First-principles data

compound; case; functional; result
gaseous Mo(C12H21N2)2(NtBu)O (C12H21N2 has SMILES Cc1c(C(C)(C)C)n[n-]c1C(C)(C)C); from the crystal with space group P-1, 4 formula units per primitive cell; rev-vdW-DF2; "dipole moment 2.63 D; mean Mo-O bond length 1.714 Å; mean Mo-N bond length 2.076 Å"
gaseous GaMe3(NCMe); NCMe: acetonitrile; PBE0-D3(BJ); "dipole moment 6.96 D; HOMO energy, E_HOMO -6.53 eV; theoretical HOMO–LUMO gap 5.82 eV; ZPVE 403.2 kJ mol⁻¹; S° at T = 298 K 466 J/(mol K); harmonic wavenumber of the strongest infrared band 744 cm^-1"
gaseous C16H48SSi8 (SMILES C[Si](C)(C)[Si]1([Si](C)(C)C)S[Si]([Si](C)(C)C)([Si](C)(C)C)[Si](C)(C)[Si]1(C)C); from the crystal with space group P2/c, 2 formula units per primitive cell; rev-vdW-DF2; "dipole moment 1.73 D; mean Si-S bond length 2.198 Å; mean Si-C bond length 1.892 Å; mean Si-Si bond length 2.360 Å"
gaseous Rh(SiH2Cl)(EtCp)Cl; -; ωB97X-D3(BJ); dipole moment 5.83 D
gaseous Si(OCH3)2(CH2CH2CH3)(OSiH2OSiH2OSiH2OCH3); -; ωB97X-D3(BJ); dipole moment 0.87 D
gaseous Nb(vinyl)F4; -; PBE0-D3(BJ); "dipole moment 2.03 D; HOMO energy, E_HOMO -8.91 eV; theoretical HOMO–LUMO gap 5.97 eV; ZPVE 133.7 kJ mol⁻¹; S° at T = 298 K 392 J/(mol K); harmonic wavenumber of the strongest infrared band 687 cm^-1"
gaseous CHCCCH; -; PBE0-D3(BJ); "electric dipole moment 0.00 D; HOMO eigenvalue -7.70 eV; theoretical HOMO-LUMO gap 6.77 eV; zero-point vibrational energy 99.1 kJ mol⁻¹; standard-state entropy at 298 K 247 J/(mol K)"
gaseous [BiCl3]2; -; PBE0-D3(BJ); "dipole moment 2.42 D; HOMO energy, E_HOMO -8.78 eV; theoretical HOMO–LUMO gap 6.07 eV; ZPVE 17.5 kJ mol⁻¹; S° at T = 298 K 542 J/(mol K); harmonic wavenumber of the strongest infrared band 317 cm^-1"